## clean Si(001)-2×1 with +1.5% in-plane biaxial strain, reaction Bi (adatom) + Si (top layer) → Bi (top layer) + Si (adatom) (incorporation of an adatom), 2.44 nm² surface cell
r2SCAN+rVV10 results
remark: includes a change in the dimers' buckling and spins
mean length of the Bi atom's bonds to the host (as an adatom): 2.67 Å